formula, space group, case, functional, remark, result, experiment
SiSn, P1, -, GGA-PBEsol, -, electronic DOS in a window of about ±0.4 eV centered on the Fermi energy 0.114 states/eV per atom, -
NaAgIn2Te4, I-4, "cadmium atom occupying a silver lattice site, 1 in 4", r2SCAN+rVV10+SOC, doubtful: it includes the strain energy of another functional's geometry, ΔE_sub 0.21 eV, -
Sn4SSe7, -, sheet, HSE06, doubtful, CBM depth below vacuum 4.98 eV, -
Zr5Si3, P-31m, "aluminum atom occupying a silicon lattice site, 1 in 18", HSEsol, -, electronic DOS in a window of about ±0.4 eV centered on the Fermi energy 0.362 states/eV per atom, -
Rh4Sn3Sb, Pm, "neutral Sn interstitial, 32-atom cell, from the pure elements", HSE06, doubtful: it includes the strain energy of another functional's geometry, defect formation energy 2.62 eV, -
In4GaBAs6, Pm, -, LDA, -, cell volume per atom 23.7 Å^3/atom, -
rutile TiO2, P42/mnm, "Se substituting for O, 1 in 32", GFN1-xTB (tight binding), -, calculated widest DOS gap near the Fermi level E_F 0.898 eV; calculated energy gap between occupied and unoccupied states 0.898 eV, "undoped TiO2 (rutile, P42/mnm): band gap = 3.0 eV (direct)"
CrB-type NiB, -, "fluorine atom occupying a boron lattice site, 1 in 12", r2SCAN+rVV10, -, ΔE_sub 0.48 eV, -
Fe3O4, Cmcm, -, MS-B86bl, -, electronic DOS in a window of about ±0.4 eV centered on the Fermi energy 0.280 states/eV per atom; maximum atom-resolved spin moment 3.786 μB, "Fe3O4 (Fd-3m): ordered moment = 3.6 μB (single crystal, for Fe, 298 K, B (octahedral) site, possibly 1.2% Ti, room temperature uncertain)"
NaO2Cl, C2/c, "bromine atom occupying a chlorine lattice site, 1 in 6", SevenNet-l3i5 (machine-learned potential), -, ΔE_sub 0.15 eV, -
InNiSb, F-43m, "(110) surface, 4.4 Å film", LDA, doubtful, work function φ 4.39 eV, -
D03 Fe3Al, -, "chromium atom occupying an aluminum lattice site, 1 in 8", r²SCAN, doubtful, electronic DOS in a window of about ±0.4 eV centered on the Fermi energy 0.744 states/eV per atom; spin polarization near the Fermi level -49.27 %; total spin moment per cell 57.21 μB; maximum atom-resolved spin moment 2.685 μB, -
Ca2PtAl3, R-3m, "magnesium atom occupying a calcium lattice site, 25% Mg", rev-vdW-DF2, -, electronic DOS in a window of about ±0.4 eV centered on the Fermi energy 0.433 states/eV per atom, -
double perovskite MgLa2PtO6, -, "(010) slab, 8.5 Å film", EV93, -, calculated direct band gap 0.609 eV, -
Cs4Ti3S14, C2/c, "niobium atom occupying a titanium lattice site (8-fold site), 1 in 6", HSE06, doubtful, calculated widest DOS gap near the Fermi level E_F 1.240 eV, -
Ta3TiVC5, R3m, "neutral vanadium vacancy, 40-atom cell, from the pure elements", HSE06, doubtful: it includes the strain energy of another functional's geometry, defect formation energy 4.84 eV, -
Zr3Ti3SiAs2, P31m, "phosphorus atom occupying an arsenic lattice site, 1 in 6", GGA-PBEsol, -, electronic DOS in a window of about ±0.4 eV centered on the Fermi energy 0.566 states/eV per atom, -
SnPb2Cd2S5, Cm, -, GGA-PBEsol, -, cell volume per atom 23.0 Å^3/atom, -
Ca2ScPt4Si3, C222, -, HSE06, -, electronic DOS in a window of about ±0.4 eV centered on the Fermi energy 0.420 states/eV per atom, -
PtNi3, I4/mmm, -, GGA-PBEsol, -, electronic DOS in a window of about ±0.2 eV centered on the Fermi energy 1.534 states/eV per atom; spin polarization near the Fermi level -67.22 %; maximum atom-resolved spin moment 0.732 μB, -
WMoSe2Te2, P-3m1, -, r2SCAN+D3(BJ), -, a-axis length 3.407 Å; lattice constant c 27.26 Å, -
LaH2I, P-3m1, "sheet, 2 layers", MS-PBEl, -, calculated band gap E_g 2.59 eV, -
BaAuSbSe3, P21/m, "(010) slab, 6.1 Å film", r²SCAN, -, E_surf 0.40 J/m^2, -
Cd5ZnS2Te4, P1, "neutral S vacancy (next to 4 Cd), 24-atom cell, from the pure elements", r2SCAN+D4, -, defect formation energy 3.02 eV, -